Task: estimate the vdW-DF result for a (101) slab of tetragonal TaCo4Al5 (space group P4/mmm, No. 123) (11.1 Å film).
Answer: DOS within ~0.2 eV of EF 0.654 states/eV per atom

Task: estimate the SG4 result for a (010) slab of orthorhombic Zr2Ti3N5 (space group Immm, No. 71) (6.6 Å film) (remark: doubtful).
Answer: DOS within ~0.2 eV of EF 0.463 states/eV per atom

Task: estimate the r²SCAN result for MgHfIr2 (space group Fm-3m).
Answer: DOS within ~0.2 eV of EF 0.065 states/eV per atom

Q: What does HISS give for a (100) slab of tetragonal ScCoC2 (space group P4/nmm, No. 129) (5.0 Å film)?
A: The DOS within ~0.2 eV of EF is 0.192 states/eV per atom.

Q: What does rMS-RPBEl give for a (100) slab of monoclinic YAu4 (space group C2/m, No. 12) (10.0 Å film)?
A: The DOS within ~0.2 eV of EF is 0.390 states/eV per atom.

Q: What does r²SCAN+D3(BJ) give for a (10-10) slab of rhombohedral RuCuZn2 (space group R-3m, No. 166) (7.7 Å film)?
A: The DOS within ~0.2 eV of EF is 0.574 states/eV per atom.

Q: What does r²SCAN give for a (100) slab of orthorhombic La4RuIr (space group Cmmm, No. 65) (9.4 Å film)?
A: The DOS within ~0.2 eV of EF is 0.750 states/eV per atom.

Q: What does PBEsol give for a (10-10) slab of rhombohedral SrNiCu2 (space group R-3m, No. 166) (4.7 Å film)?
A: The DOS within ~0.2 eV of EF is 0.532 states/eV per atom.

Task: estimate the r²SCAN result for a (10-10) slab of hexagonal Y3CuAl3Ge2 (space group P-62m, No. 189) (6.0 Å film).
Answer: DOS within ~0.2 eV of EF 0.271 states/eV per atom

Task: estimate the PBEsol result for a (110) slab of tetragonal FeCo2Pt3Ni2 (space group P4mm, No. 99) (3.8 Å film).
Answer: DOS within ~0.2 eV of EF 1.318 states/eV per atom, spin polarisation near the Fermi level -62.26 % and largest local spin magnetic moment μ_spin 3.043 Bohr magnetons

Q: What does HSE06 give for the (100) surface of CuInSn (space group P4/nmm) (11.2 Å film) (remark: doubtful)?
A: The DOS within ~0.2 eV of EF is 0.364 states/eV per atom.

Q: What does PBEsol give for the (10-10) surface of Mg3Y3Ir2Au (space group P-62m) (12.7 Å film)?
A: The DOS within ~0.2 eV of EF is 0.641 states/eV per atom.

Task: estimate the r²SCAN result for the (101) surface of Hf3Si2 (space group P4/mbm) (8.0 Å film).
Answer: DOS within ~0.2 eV of EF 0.727 states/eV per atom

Task: estimate the r²SCAN result for a (010) slab of monoclinic HfTaNiSi2 (space group C2/m, No. 12) (5.7 Å film).
Answer: DOS within ~0.2 eV of EF 0.761 states/eV per atom

Task: estimate the PBEsol result for a (0001) slab of hexagonal TaSn2 (space group P6_422, No. 181) (14.8 Å film).
Answer: DOS within ~0.2 eV of EF 0.810 states/eV per atom

Q: What does HSE03 give for a (110) slab of tetragonal Cr4Al (space group I4/m, No. 87) (13.6 Å film)?
A: The DOS within ~0.2 eV of EF is 0.428 states/eV per atom.